{"formula": "non-crystalline germanium-arsenic-selenium (38 at.% Ge, 19 at.% As and 43 at.% Se)", "xc": "r2SCAN+rVV10", "remark": "a learned potential made the glass", "electronic dielectric constant εel": 11.1, "static dielectric constant ε0": 16.9}
{"formula": "non-crystalline germanium-silicon-tellurium-selenium (31 at.% Ge, 22 at.% Si, 30 at.% Te and 17 at.% Se)", "xc": "r2SCAN+rVV10", "remark": "a learned potential made the glass", "electronic dielectric constant εel": 11.5, "static dielectric constant ε0": 16.1}
{"formula": "amorphous Zr49Hf28Ta23 oxide", "xc": "r2SCAN+rVV10", "remark": "a learned potential made the glass", "electronic dielectric constant εel": 4.67, "static dielectric constant ε0": 22.6}
{"formula": "amorphous Sn42Mg30Zr20Zn8 oxide", "xc": "r2SCAN+rVV10", "remark": "a learned potential made the glass", "electronic dielectric constant εel": 3.95, "static dielectric constant ε0": 14.8}
{"formula": "amorphous Si55Y40B5 oxide", "xc": "r2SCAN+rVV10", "remark": "a learned potential made the glass", "electronic dielectric constant εel": 2.84, "static dielectric constant ε0": 9.30}
{"formula": "non-crystalline Ta15.7Ti11Bi4.7O68.5", "xc": "r2SCAN+rVV10", "remark": "a learned potential made the glass", "electronic dielectric constant εel": 4.79, "static dielectric constant ε0": 25.7}
{"formula": "amorphous Al56Si34Y10 oxide", "xc": "r2SCAN+rVV10", "remark": "a learned potential made the glass", "electronic dielectric constant εel": 2.72, "static dielectric constant ε0": 7.63}
{"formula": "non-crystalline Ta9.6Ge9.3Si7.4Nb4.6O69", "xc": "r2SCAN+rVV10", "remark": "a learned potential made the glass; the cells have voids", "electronic dielectric constant εel": 3.21, "static dielectric constant ε0": 9.88}
{"formula": "non-crystalline (Si0.83Zr0.17)O2", "xc": "r2SCAN+rVV10", "remark": "a learned potential made the glass", "electronic dielectric constant εel": 2.43, "static dielectric constant ε0": 5.20}
{"formula": "non-crystalline Si36.6Ca2.8O29.7N30.9", "xc": "r2SCAN+rVV10", "remark": "a learned potential made the glass", "electronic dielectric constant εel": 3.10, "static dielectric constant ε0": 6.72}
{"formula": "non-crystalline AlN", "xc": "r2SCAN+rVV10", "remark": "a learned potential made the glass", "electronic dielectric constant εel": 4.42, "static dielectric constant ε0": 10.5}
{"formula": "non-crystalline Sn23.2Zn7.4Al6.3O63.2", "xc": "r2SCAN+rVV10", "remark": "a learned potential made the glass", "electronic dielectric constant εel": 4.03, "static dielectric constant ε0": 14.3}